formula & symmetry & theory & remark & result \\
\hline
ordered MgZnSi$_{0.5}$Ge$_{0.5}$O$_4$ & Cm & DFT (r2SCAN) & - & density ρ 4.238 g/cm³; mean distance to the closest neighbouring atom 1.772 Å; a 10.31 Å; lattice parameter b 6.015 Å; lattice parameter c 6.899 Å; cell angle beta (conventional cell) 131.6 deg \\
Ag6AsPSe8 & Pm & DFT (r2SCAN) & - & density ρ 5.793 g/cm³; mean distance to the closest neighbouring atom 2.412 Å; a 6.711 Å; lattice parameter b 8.021 Å; lattice parameter c 7.375 Å; cell angle beta (conventional cell) 90.00 deg \\
KLi$_2$Sb & Pmmn & DFT (PBEsol) & - & density ρ 2.703 g/cm³; mean distance to the closest neighbouring atom 2.965 Å; a 4.752 Å; lattice parameter b 6.998 Å; lattice parameter c 6.456 Å; average distance from Sb to its 6 nearest neighbors 2.795 Å \\
Al$_2$CaMg$_5$ & C2/m & DFT (PBEsol) & - & density ρ 1.966 g/cm³; mean distance to the closest neighbouring atom 2.908 Å; average distance from Al to its 9 nearest neighbors 2.985 Å \\
CuFeSb$_2$Te$_2$ & Pmc2$_1$ & DFT (PBEsol) & not the ground state & density ρ 6.192 g/cm³; mean distance to the closest neighbouring atom 2.493 Å; a 4.235 Å; lattice parameter b 6.059 Å; lattice parameter c 12.92 Å; average distance from Cu to its 4 nearest neighbors 2.525 Å \\
ordered BaSb$_{0.5}$As$_{0.5}$ & Cm & DFT (r2SCAN) & - & density ρ 5.274 g/cm³; mean distance to the closest neighbouring atom 3.014 Å; ⟨d$_{NN}$⟩ for Sb 2.690 Å; ⟨d$_{NN}$⟩ for As 2.690 Å \\
Co$_4$Cr$_3$Fe & Fmm2 & DFT (PBEsol) & - & density ρ 8.987 g/cm³; mean distance to the closest neighbouring atom 2.410 Å; a 4.885 Å; lattice parameter b 7.883 Å; lattice parameter c 8.590 Å; average distance from Cr to its 12 nearest neighbors 2.448 Å \\
ordered In$_{0.75}$Ga$_{0.25}$Te$_{0.5}$S$_{0.5}$ & Pm & r2SCAN+D3(BJ) & - & density ρ 5.124 g/cm³; mean distance to the closest neighbouring atom 2.595 Å; a 7.005 Å; lattice parameter b 4.033 Å; lattice parameter c 8.720 Å; cell angle beta (conventional cell) 105.2 deg \\
ordered Ag$_2$Te$_{0.5}$Se$_{1.5}$S & Cm & DFT (r2SCAN) & - & density ρ 6.828 g/cm³; mean distance to the closest neighbouring atom 2.651 Å; a 12.37 Å; lattice parameter b 5.420 Å; lattice parameter c 8.772 Å; cell angle beta (conventional cell) 134.7 deg \\
IrCoAg2Te4 & No. 10 & DFT (r2SCAN) & - & density ρ 7.676 g/cm³; mean distance to the closest neighbouring atom 2.607 Å; average distance from Ir to its 6 nearest neighbors 2.648 Å; average distance from Co to its 6 nearest neighbors 2.582 Å \\
Ge$_3$PbSi$_2$ & C222$_1$ & DFT (r2SCAN) & - & density ρ 5.518 g/cm³; mean distance to the closest neighbouring atom 2.455 Å; a 5.805 Å; lattice parameter b 17.28 Å; lattice parameter c 5.776 Å; average distance from Pb to its 4 nearest neighbors 2.676 Å \\
ordered Zr$_{0.75}$Ti$_{0.25}$CoGe & Pm & DFT (r2SCAN) & - & density ρ 7.862 g/cm³; mean distance to the closest neighbouring atom 2.478 Å; a 6.471 Å; lattice parameter b 3.890 Å; lattice parameter c 7.113 Å; cell angle beta (conventional cell) 90.11 deg \\
Ca$_3$MgO$_3$S & Amm2 & DFT (r2SCAN) & - & density ρ 3.108 g/cm³; mean distance to the closest neighbouring atom 2.360 Å; a 3.409 Å; lattice parameter b 10.20 Å; lattice parameter c 6.900 Å; average distance from O to its 6 nearest neighbors 2.434 Å \\
ordered In$_{0.5}$Ga$_{0.5}$Te$_{0.5}$S$_{0.5}$ & Pm & r2SCAN+D3(BJ) & - & density ρ 5.040 g/cm³; mean distance to the closest neighbouring atom 2.522 Å; a 6.896 Å; lattice parameter b 3.964 Å; lattice parameter c 8.608 Å; cell angle beta (conventional cell) 105.4 deg \\
Mo2CoNi3Si6 & Pm & DFT (r2SCAN) & - & density ρ 6.071 g/cm³; mean distance to the closest neighbouring atom 2.321 Å; a 6.541 Å; lattice parameter b 3.777 Å; lattice parameter c 6.942 Å; cell angle beta (conventional cell) 108.3 deg \\
GaLuOY$_6$ & F$\bar{4}$3m & DFT (r2SCAN) & - & density ρ 5.586 g/cm³; mean distance to the closest neighbouring atom 2.637 Å; a 9.811 Å; average distance from Ga to its 12 nearest neighbors 3.469 Å; average distance from Lu to its 12 nearest neighbors 3.469 Å \\
Ir2Te3 & Pbcn & DFT (PBEsol) & - & density ρ 11.44 g/cm³; mean distance to the closest neighbouring atom 2.626 Å; a 9.550 Å; lattice parameter b 6.794 Å; lattice parameter c 6.868 Å; average distance from Te to its 4 nearest neighbors 2.670 Å \\
ordered ZnP$_{0.5}$Sb$_{0.25}$As$_{1.25}$ & Cm & DFT (r2SCAN) & - & density ρ 5.051 g/cm³; mean distance to the closest neighbouring atom 2.369 Å; a 6.892 Å; lattice parameter b 11.88 Å; lattice parameter c 6.582 Å; cell angle beta (conventional cell) 90.47 deg \\
Se$_3$Zr$_2$ & R$\bar{3}$ & DFT (r2SCAN) & - & density ρ 5.869 g/cm³; mean distance to the closest neighbouring atom 2.716 Å; a 6.541 Å; lattice parameter c 19.21 Å; average distance from Zr to its 6 nearest neighbors 2.727 Å \\
O$_9$Pb$_3$Sc$_4$ & R$\bar{3}$m & hybrid DFT (HSE06) & - & density ρ 7.019 g/cm³; mean distance to the closest neighbouring atom 2.157 Å; a 5.736 Å; lattice parameter c 23.55 Å; average distance from Pb to its 9 nearest neighbors 2.848 Å \\
ordered Cu$_2$ZnSi$_{0.5}$Ge$_{0.5}$Se$_4$ & Amm2 & DFT (PBEsol) & - & density ρ 5.486 g/cm³; mean distance to the closest neighbouring atom 2.365 Å; a 7.833 Å; lattice parameter b 7.824 Å; lattice parameter c 11.04 Å; average distance from Ge to its 4 nearest neighbors 2.413 Å \\
NaSr2Pb2B3N6 & Fmmm & DFT (r2SCAN) & - & density ρ 5.615 g/cm³; mean distance to the closest neighbouring atom 1.811 Å; a 7.563 Å; lattice parameter b 10.63 Å; lattice parameter c 10.73 Å; average distance from Sr to its 6 nearest neighbors 2.696 Å \\
Mo$_{10}$Ta$_2$TiW$_3$ & Pmmm & DFT (r2SCAN) & - & density ρ 12.53 g/cm³; mean distance to the closest neighbouring atom 2.736 Å; a 6.337 Å; lattice parameter b 6.338 Å; lattice parameter c 6.338 Å; average distance from W to its 8 nearest neighbors 2.739 Å \\
AgHg$_2$InS$_3$Se & Cm & DFT (r2SCAN) & - & density ρ 6.338 g/cm³; mean distance to the closest neighbouring atom 2.525 Å; a 8.452 Å; lattice parameter b 8.442 Å; lattice parameter c 7.213 Å; cell angle beta (conventional cell) 125.6 deg \\
Au$_5$Ca$_8$PdZn$_2$ & Fmm2 & DFT (r2SCAN) & - & density ρ 6.348 g/cm³; mean distance to the closest neighbouring atom 2.903 Å; a 8.133 Å; lattice parameter b 8.931 Å; lattice parameter c 22.23 Å; average distance from Au to its 2 nearest neighbors 2.779 Å \\
Ta-Ir-Ru-Al compound Ta$_3$IrRu$_3$Al & I4mm & DFT (r2SCAN) & - & density ρ 14.46 g/cm³; mean distance to the closest neighbouring atom 2.674 Å; a 4.295 Å; lattice parameter c 26.52 Å; average distance from Ru to its 13 nearest neighbors 2.843 Å; average distance from Ir to its 13 nearest neighbors 2.857 Å \\
Ba$_5$I$_6$S$_3$Sr & Cm & HSE06+D3 & - & density ρ 4.264 g/cm³; mean distance to the closest neighbouring atom 3.244 Å; a 8.165 Å; lattice parameter b 14.15 Å; lattice parameter c 11.33 Å; cell angle beta (conventional cell) 103.9 deg \\
CuHfTe$_2$Ti$_5$ & Amm2 & DFT (r2SCAN) & - & density ρ 7.465 g/cm³; mean distance to the closest neighbouring atom 2.665 Å; a 3.629 Å; lattice parameter b 12.47 Å; lattice parameter c 7.240 Å; average distance from Hf to its 11 nearest neighbors 2.951 Å \\
Si$_4$Ta$_3$Zr$_2$ & P2$_1$/c & DFT (r2SCAN) & - & density ρ 9.366 g/cm³; mean distance to the closest neighbouring atom 2.564 Å; a 6.856 Å; lattice parameter b 6.850 Å; lattice parameter c 6.699 Å; cell angle beta (conventional cell) 109.2 deg \\
KNaO$_4$RbRe & I$\bar{4}$ & DFT (PBEsol) & - & density ρ 4.655 g/cm³; mean distance to the closest neighbouring atom 2.124 Å; a 6.105 Å; lattice parameter c 7.615 Å; average distance from K to its 4 nearest neighbors 2.676 Å; average distance from Na to its 4 nearest neighbors 2.338 Å \\
Cd2Ge2As3P & C2 & DFT (r2SCAN) & - & density ρ 5.290 g/cm³; mean distance to the closest neighbouring atom 2.439 Å; a 12.60 Å; lattice parameter b 5.948 Å; lattice parameter c 5.907 Å; cell angle beta (conventional cell) 117.4 deg \\
ordered WAl$_{0.5}$In$_{0.5}$O$_4$ & P$\bar{3}$m1 & hybrid DFT (HSE06) & - & density ρ 4.990 g/cm³; mean distance to the closest neighbouring atom 1.885 Å; a 5.876 Å; lattice parameter c 7.095 Å; average distance from In to its 6 nearest neighbors 2.135 Å; average distance from Al to its 6 nearest neighbors 2.806 Å \\